Calculated properties

r²SCAN predicts that SnZnCa₂ (space group Fm3̄m, No. 225) has a reflectance at 589 nm of 57.26 %, a refractive index at 589 nm of 2.225, an extinction coefficient at 589 nm of 3.228, a refractive index at 193 nm of 0.717 and an extinction coefficient at 193 nm of 1.632.
LDA predicts that Ru₄La₂GeSb₃ (space group P4̄m2, No. 115) (lattice parameters set to La₂Ni₄GeSb₃ values) (remark: doubtful) has a density of states within about 0.2 eV of the Fermi level of 0.666 states/eV per atom.
HSE06+D3 predicts that C₁₀H₁₀Cl₂HgN₆O₂ (space group P1̄, No. 2) (at p = 1 GPa) has a theoretical smallest direct gap of 3.610 eV.
r2SCAN+rVV10 gives CoPtZrSi2 (space group F222) (remark: doubtful: it includes the strain energy of another functional's geometry) an energy of formation of -0.84 eV/atom.
r²SCAN gives monoclinic TaBiBa₂O₆ (uniaxially strained by -3% along [010]) (remark: doubtful) a hole mass (harmonic mean over directions) of 0.416 m_e.
PBEsol gives CuCo₃Nb₂ (space group R3̄m, No. 166) (biaxially strained by +2% in the (101̄0) plane, cell otherwise fixed) a theoretical band gap of 0.00 eV.
BLYP+D3(BJ) predicts that ordered Cd₀.₅Zn₀.₅Te (space group Pna2₁, No. 33) (uniaxially strained by -1.2% along [001]) has a mean electron mass of 0.07 m_e.
LDA gives SnZrTe₄ (space group Cmc2₁, No. 36) a theoretical smallest direct gap of 0.232 eV.